Task: estimate the PBEsol result for the SbVTe4(100) surface in Pmn21 (7.2 Å film).
Answer: D(E) averaged from about 0.2 eV below to about 0.2 eV above EF 0.598 states/eV per atom

Task: estimate the PBEsol result for Hf2Ti2C3N in R-3m.
Answer: D(E) averaged from about 0.2 eV below to about 0.2 eV above EF 0.235 states/eV per atom